Simulation summary

- bare Cu(111) slab, surface Cu atom (bonded to 9 Cu, and to Cl and Ge of the adsorbate; 0.1 Å above the adsorbate-free surface's top heavy atom; one of 2 alike) beside intact adsorbed GeCl2, 1.14 nm⁻² coverage: r2SCAN ΔSCF on r2SCAN+rVV10 geometries (remark: its lab check passed, but had no case like this; at best metastable, as a reacted form is lower) Cu 2p3/2 binding energy (referenced to the Fermi level, calibrated to one measured line) 932.72 eV, Cu 2p3/2 BE shift from the substrate signal -0.08 eV, Cu 2p3/2 BE shift from the substrate line (initial-state part only) -0.08 eV, Cu 2p3/2 core-level shift from the substrate line (final-state part only) 0.00 eV